First-principles data

Calculations on Cu2In2Se3S in C2 with r2SCAN + spin-orbit coupling (remark: The undoped crystal's own electrons and holes change the coefficient by 10 μV/K or more up to 10¹⁸ per cm³ at 300 K, up to 10¹⁹ at 600 K and up to 10²⁰ at 900 K, and the second set's often at heavier doping and lower temperature too. Those values, of which some even have their sign reversed, hang on the gap, and on giving electrons and holes the same relaxation time. r2SCAN usually makes a gap too narrow. HSE06 gives these bands a gap of 0.85 eV) yield a Seebeck coefficient along the maximum-conductivity direction at zero doping and T = 300 K of -186 uV/K, a Seebeck coefficient along the maximum-conductivity direction at zero doping and T = 600 K of -105 uV/K, a Seebeck coefficient along the maximum-conductivity direction at zero doping and T = 900 K of -82 uV/K, a S (undoped, second-best conducting axis, 300 K) of -185 uV/K, a S (undoped, second-best conducting axis, 600 K) of -104 uV/K and a S (undoped, second-best conducting axis, 900 K) of -80 uV/K. Calculations on Co2GeS4 in Fd-3m with r²SCAN yield a vibrational contribution to the free energy at 50 K of 41 meV atom⁻¹, a vibrational contribution to the free energy at 100 K of 39 meV atom⁻¹, a vibrational contribution to the free energy at 200 K of 27 meV atom⁻¹, a vibrational contribution to the free energy at 298 K of 4 meV atom⁻¹, a vibrational contribution to the free energy at 600 K of -107 meV atom⁻¹ and a vibrational contribution to the free energy at 1000 K of -313 meV atom⁻¹. Calculations on YbHg₃ in P6₃/mmc with r²SCAN yield an rms displacement of Yb along c at 298 K of 0.129 Å, an Yb RMS displacement ⊥ c at 298 K of 0.134 Å, an rms displacement of Hg along c at 298 K of 0.127 Å and a Hg RMS displacement ⊥ c at 298 K of 0.146 Å. Calculations on holes in PtGeSe in Pca21 with r2SCAN + spin-orbit coupling (remark: The undoped crystal's own electrons and holes change the coefficient by 10 μV/K or more up to 10¹⁸ per cm³ at 600 K and up to 10¹⁹ at 900 K, and the second set's often at heavier doping and lower temperature too. Those values, of which some even have their sign reversed, hang on the gap, and on giving electrons and holes the same relaxation time. r2SCAN usually makes a gap too narrow. HSE06 gives these bands a gap of 0.86 eV) yield a Seebeck coefficient at 600 K and a carrier concentration of 1e+18 cm⁻³ of 608 uV/K, a Seebeck coefficient at 600 K and a carrier concentration of 1e+19 cm⁻³ of 450 uV/K, a Seebeck coefficient at 600 K and a carrier concentration of 1e+20 cm⁻³ of 264 uV/K and a Seebeck coefficient at 600 K and a carrier concentration of 1e+21 cm⁻³ of 104 uV/K. With r²SCAN, we obtain for spinel ZnCr2S4 in Fd-3m a vibrational contribution to the free energy at 50 K of 46 meV atom⁻¹, a vibrational contribution to the free energy at 100 K of 45 meV atom⁻¹, a vibrational contribution to the free energy at 200 K of 34 meV atom⁻¹, a vibrational contribution to the free energy at 298 K of 13 meV atom⁻¹, a vibrational contribution to the free energy at 600 K of -90 meV atom⁻¹ and a vibrational contribution to the free energy at 1000 K of -285 meV atom⁻¹. With r2SCAN+rVV10, we obtain for ordered Hg₀.₇₅Cd₀.₂₅S in I4̄2m a mean phonon frequency of 154 cm^-1, a Debye temperature from the first moment of the phonon density of states of 296 K, a largest phonon band gap of 74 cm^-1, a ZPVE of 28.7 meV atom⁻¹ and a specific heat cv at 298 K of 0.222 J/g·K. With HSE06 + spin-orbit coupling, we obtain for p-type transport in ordered Mg₂Ge₀.₅Si₀.₅ in P4/mmm a Seebeck coefficient at 600 K and a carrier concentration of 1e+18 cm⁻³ of 278 uV/K, a Seebeck coefficient at 600 K and a carrier concentration of 1e+19 cm⁻³ of 425 uV/K, a Seebeck coefficient at 600 K and a carrier concentration of 1e+20 cm⁻³ of 242 uV/K and a Seebeck coefficient at 600 K and a carrier concentration of 1e+21 cm⁻³ of 86 uV/K. With r2SCAN and r2SCAN+rVV10, we obtain for BiSeI in Pnma a largest ωLO among the polar modes of 194 cm^-1. Calculations on holes in CaSn(AsO4)2 in C2/m with HSE06 + spin-orbit coupling yield a Seebeck coefficient at 900 K and a carrier concentration of 1e+18 cm⁻³ of 787 uV/K, a Seebeck coefficient at 900 K and a carrier concentration of 1e+19 cm⁻³ of 588 uV/K, a Seebeck coefficient at 900 K and a carrier concentration of 1e+20 cm⁻³ of 390 uV/K and a Seebeck coefficient at 900 K and a carrier concentration of 1e+21 cm⁻³ of 192 uV/K. With r²SCAN, we obtain for KLaFe(CN)₆ in P3̄1c an rms atomic displacement of potassium per Cartesian direction at 0 K of 0.070 Å, an rms atomic displacement of lanthanum per Cartesian direction at 0 K of 0.043 Å, an rms atomic displacement of iron per Cartesian direction at 0 K of 0.044 Å, an rms atomic displacement of carbon per Cartesian direction at 0 K of 0.066 Å and an rms atomic displacement of nitrogen per Cartesian direction at 0 K of 0.080 Å. With r2SCAN+rVV10 and r2SCAN, we obtain for ordered BaAgAs₀.₅P₀.₅ in P6̄m2 (remark: signs depend on the cell's orientation) a piezoelectric constant e22 of -0.04 C/m². Calculations on holes in ScI3 in R-3 with HSE06 + spin-orbit coupling yield a Seebeck coefficient at 600 K and a carrier concentration of 1e+18 cm⁻³ of 629 uV/K, a Seebeck coefficient at 600 K and a carrier concentration of 1e+19 cm⁻³ of 431 uV/K, a Seebeck coefficient at 600 K and a carrier concentration of 1e+20 cm⁻³ of 238 uV/K and a Seebeck coefficient at 600 K and a carrier concentration of 1e+21 cm⁻³ of 77 uV/K. Calculations on AgHg₂BS₄ in Pmn2₁ with r²SCAN yield a maximum phonon frequency of 632 cm^-1, a highest LO phonon frequency at Γ of 632 cm^-1, a mean phonon frequency of 224 cm^-1, a Debye temperature from the first moment of the phonon density of states of 431 K, a largest phonon band gap of 176 cm^-1 and a ZPVE of 41.7 meV atom⁻¹. With r²SCAN, we obtain for half-Heusler LuNiBi (at T = 600 K) a cubic anharmonic force as a percentage of the harmonic force at classical thermal displacements of 21, a four-phonon share of heat-carrying phonon scattering in per cent of 12 and a coherences' conductivity κC as a percentage of total lattice thermal conductivity of 2. Calculations on Zn₃Ga₂Cr₁₂S₂₄ in I4̄m2 (at T = 300 K) with r²SCAN yield a phonon thermal conductivity in the a direction inside one 100 nm grain of 6.6 W m⁻¹ K⁻¹, an intragrain lattice thermal conductivity along b for a grain size of 100 nm of 6.6 W m⁻¹ K⁻¹ and a lattice contribution to the thermal conductivity along c within one grain of size 100 nm of 4.1 W m⁻¹ K⁻¹. Calculations on Li₂VF₆ in P4₂/mnm with r2SCAN+U yield an rms displacement of Li along c at 298 K of 0.116 Å, a Li RMS displacement ⊥ c at 298 K of 0.132 Å, an rms displacement of V along c at 298 K of 0.078 Å, a V RMS displacement ⊥ c at 298 K of 0.080 Å, an rms displacement of F along c at 298 K of 0.104 Å and a F RMS displacement ⊥ c at 298 K of 0.111 Å. Calculations on electrons in magnesite (MgCO3) in R-3c with r2SCAN + spin-orbit coupling yield a maximum power factor divided by relaxation time at 300 K of 8.5 ×10¹⁰ W/(m K² s), a maximum power factor divided by relaxation time at 600 K of 21 ×10¹⁰ W/(m K² s) and a maximum power factor divided by relaxation time at 900 K of 33 ×10¹⁰ W/(m K² s). With r²SCAN, we obtain for WO₃ in Pnma (remark: has imaginary modes) a frequency of the most unstable phonon mode of -283 cm^-1 and a maximum phonon frequency of 1063 cm^-1. With r2SCAN+U, we obtain for double perovskite Sr₂MnUO₆ (at T = 300 K) a heat-carrier mean free path (median) of 29 nm, a v_median of heat-carrying phonons of 2.6 km s⁻¹ and a median relaxation time τ of the heat carriers of 8.7 ps. With r²SCAN, we obtain for Zn3GaB6PO12 in R3m a mean phonon frequency ⟨ω⟩ for Zn atoms of 189 cm^-1, a mean phonon frequency ⟨ω⟩ for Ga atoms of 224 cm^-1, a mean phonon frequency ⟨ω⟩ for B atoms of 832 cm^-1, a mean phonon frequency ⟨ω⟩ for P atoms of 354 cm^-1 and a mean phonon frequency ⟨ω⟩ for O atoms of 590 cm^-1. With r2SCAN + spin-orbit coupling, we obtain for electrons as charge carriers in Ca₃Mg₂Cu₂As₄ in P3̄m1 (remark: The undoped crystal's own electrons and holes change the coefficient by 10 μV/K or more up to 10¹⁸ per cm³ at 600 K and up to 10¹⁹ at 900 K, and the second set's often at heavier doping and lower temperature too. Those values, of which some even have their sign reversed, hang on the gap, and on giving electrons and holes the same relaxation time. r2SCAN usually makes a gap too narrow. HSE06 gives these bands a gap of 0.87 eV) a maximum power factor divided by relaxation time at 300 K of 13 ×10¹⁰ W/(m K² s), a maximum power factor divided by relaxation time at 600 K of 42 ×10¹⁰ W/(m K² s) and a maximum power factor divided by relaxation time at 900 K of 75 ×10¹⁰ W/(m K² s). With r2SCAN and r2SCAN+rVV10, we obtain for Pb₃O₂Br₂ in Pnma a static dielectric constant κ of 18.0. With r2SCAN + spin-orbit coupling, we obtain for electrons in BeSiAsP in I212121 a maximum S²σ/τ at 300 K for abs(S) ≥ 100 μV/K of 2.9 ×10¹⁰ W/(m K² s), a maximum S²σ/τ at 600 K for abs(S) ≥ 100 μV/K of 17 ×10¹⁰ W/(m K² s) and a maximum S²σ/τ at 900 K for abs(S) ≥ 100 μV/K of 48 ×10¹⁰ W/(m K² s). Calculations on AgGaSnS4 in I-4 with r2SCAN+rVV10 yield an rms displacement of S along c at 298 K of 0.127 Å and a S RMS displacement ⊥ c at 298 K of 0.120 Å.